Simulation summary

* C15 LaMg2: PBE incompressibility 36 GPa
* CdSbO2F (space group Pnma): r²SCAN incompressibility 64 GPa
* Rb2KRhF6 (space group Fm-3m, no. 225): r²SCAN incompressibility 43 GPa
* jadeite-type NaAlGe2O6 (space group C2/c): r²SCAN incompressibility 110 GPa